DFT results

Formula & Space group & Case & Functional & Remark & Defect formation energy [eV] \\
\hline
tetragonal Cd$_{2}$HgSTe$_{2}$ & No. 119 & point defect Te$_\text{Cd}^{0}$, 30 atoms per supercell, pure elements as reference & HSE06 & doubtful: it includes the strain energy of another functional's geometry & 3.13 \\
Pb2SSe & Pm & neutral S vacancy (site 2 of 3), 24-atom cell, from the pure elements & PET-OMat-S (machine-learned potential) & - & 2.20 \\
cubic V$_{7}$Ru & No. 229 & point defect Vac$_\text{V}^{0}$ (next to 8 V), supercell size: 32 atoms, chemical potential limit: Ru-rich & r2SCAN & - & 2.41 \\
tetragonal ZrTi$_{4}$Fe$_{5}$ & No. 123 & point defect V$_\text{Ti}^{0}$ (site 1 of 2), 40 atoms per supercell, pure elements as reference & HSE06 & doubtful: it includes the strain energy of another functional's geometry & 5.15 \\
tetragonal LaCu$_{4}$P$_{3}$ & No. 123 & point defect V$_\text{Cu}^{0}$, 32 atoms per supercell, pure elements as reference & SevenNet-l3i5 (machine-learned potential) & - & 0.61 \\
cubic Fr$_{2}$WF$_{6}$ & No. 225 & point defect Fr$_\text{i}^{0}$, 36 atoms per supercell, pure elements as reference & r2SCAN & - & 0.16 \\
monoclinic HfTeSe$_{4}$ & No. 12 & point defect V$_\text{Se}^{0}$ (next to 2 Hf and 1 Te), 36 atoms per supercell, pure elements as reference & PBEsol & doubtful: it includes the strain energy of another functional's geometry & 1.77 \\
monoclinic CsRbAg$_{2}$ZrTe$_{4}$ & No. 3 & point defect Ag$_\text{Zr}^{0}$, 36 atoms per supercell, pure elements as reference & LDA & doubtful: it includes the strain energy of another functional's geometry & 4.64 \\
rhombohedral CsRb$_{2}$YI$_{6}$ & No. 146 & point defect Cs$_\text{Rb}^{0}$ (site 2 of 2), 30 atoms per supercell, pure elements as reference & TPSS & doubtful: it includes the strain energy of another functional's geometry & -0.11 \\
hexagonal Ti$_{2}$PBi & No. 194 & point defect Bi$_\text{P}^{0}$, 32 atoms per supercell, pure elements as reference & r2SCAN & - & 3.50 \\
B5N3P2 & Imm2 & neutral B-on-P antisite, 70-atom cell, from the pure elements & LDA & doubtful: it includes the strain energy of another functional's geometry & 1.06 \\
In9GaSn2 & P4/mmm & neutral In-on-Sn antisite, 24-atom cell, from the pure elements & LDA & doubtful: it includes the strain energy of another functional's geometry & -0.10 \\
hexagonal Na$_{3}$Ca$_{3}$AlSb$_{4}$ & No. 186 & point defect H$_\text{i}^{0}$, 44 atoms per supercell, pure elements as reference & PBEsol & doubtful & 0.97 \\
tetragonal Sr$_{2}$Zn$_{3}$Ga$_{5}$ & No. 115 & point defect V$_\text{Ga}^{0}$ (site 4 of 4), 30 atoms per supercell, pure elements as reference & r2SCAN & - & 1.18 \\
monoclinic Ag$_{2}$SnSb & No. 11 & point defect Sn$_\text{Ag}^{0}$ (site 2 of 2), 32 atoms per supercell, pure elements as reference & PBEsol & - & 0.10 \\
hexagonal FrCoBr$_{3}$ & No. 194 & point defect V$_\text{Br}^{0}$, 30 atoms per supercell, pure elements as reference & PBEsol & - & 1.27 \\
rhombohedral La$_{3}$SO$_{3}$ & No. 148 & point defect V$_\text{S}^{0}$, 28 atoms per supercell, pure elements as reference & r2SCAN+D3(BJ) & - & 5.56 \\
Ga4N3As & Pmn21 & neutral N vacancy (site 2 of 3), 32-atom cell, from the pure elements & PET-MAD-S 1.6 (machine-learned potential) & - & 3.06 \\
tetragonal YNiBi & No. 119 & point defect Ni$_\text{Bi}^{0}$, 24-atom supercell at +2% equibiaxial strain parallel to (001), pure elements as reservoirs & PBEsol & - & 3.48 \\
monazite-type LaAsO4 & P21/c & neutral O vacancy (site 4 of 4), 24-atom cell, from the pure elements & PBEsol & - & 2.36 \\
Sr3Ag2Ga7 & C2/m & neutral Ag vacancy, 36-atom cell, from the pure elements & PBEsol & - & 0.64 \\
Ti5NbCN5 & P3m1 & neutral N vacancy (site 5 of 5), 48-atom cell, from the pure elements & PET-MAD-S 1.6 (machine-learned potential) & - & 2.63 \\
CaPb4S5 & I4/m & neutral Ca-on-Pb antisite, 40-atom cell, from the pure elements & r2SCAN+rVV10+SOC & doubtful: it includes the strain energy of another functional's geometry & -3.70 \\
tetragonal SrZnSb$_{2}$ & No. 129 & point defect Sb$_\text{Zn}^{0}$, 32 atoms per supercell, pure elements as reference & r2SCAN & - & 2.43 \\